Computed values

Compound  Space group  Functional  Electrical resistivity at 300 K [μΩ-cm]
HfAs  P63/mmc, hexagonal  PBEsol  34.9